First-principles data

Formula & Space group & Functional & Bulk modulus [GPa] \\
\hline
La$_6$CN$_2$O$_3$ & C2/m & PBEsol & 129 \\